First-principles data

Task: estimate the PBE result for trigonal YLuO3 in P-3m1 (4 + 4 superlattice).
Answer: calculated density 7.839 g/cm^3, mean nearest-neighbor separation 2.249 Å, unit-cell parameter a 3.618 Å, length of lattice vector c 23.31 Å, mean separation ⟨d⟩ between yttrium and its 7 closest neighbors 2.372 Å and mean separation ⟨d⟩ between lutetium and its 7 closest neighbors 2.335 Å

Task: estimate the PBEsol result for monoclinic Sn2Pb2S2SeTe in Pm (4 + 4 superlattice).
Answer: calculated density 6.864 g/cm^3, mean nearest-neighbor separation 2.794 Å, unit-cell parameter a 4.336 Å, lattice parameter b 4.212 Å, length of lattice vector c 24.48 Å and interaxial angle β in the conventional cell 93.45 °

Task: estimate the PBEsol result for Pd2AgSn in Fm-3m.
Answer: calculated density 11.17 g/cm^3, mean nearest-neighbor separation 2.768 Å, unit-cell parameter a 6.392 Å and mean separation ⟨d⟩ between palladium and its 8 closest neighbors 2.768 Å

Q: What does PBE give for monoclinic Ta4AsP3 in Cm?
A: The calculated density is 11.35 g/cm^3, the mean nearest-neighbor separation is 2.546 Å, the unit-cell parameter a is 11.98 Å, the lattice parameter b is 3.355 Å, the length of lattice vector c is 6.768 Å and the interaxial angle β in the conventional cell is 106.4 °.